Calculated properties

[DFT-LDA] Mo₃TiSi₂C₆ (P3m1), -0.75% axial strain in the [0001] direction: D(E) averaged from about 0.4 eV below to about 0.4 eV above EF = 0.439 states/eV per atom